DFT results

HSE06 on r²SCAN geometries gives a Ga atom (bonded to 4 O at 1.80 to 1.89 Å) in amorphous InGaZnO4 of low density (5.24 g/cm³) (defect-free, quenched sample 6) (remark: such values missed their lab check; a learned potential made the glass; the sign means little, as η is near 1) a quadrupole coupling C_Q of ⁷¹Ga of 15.1 MHz.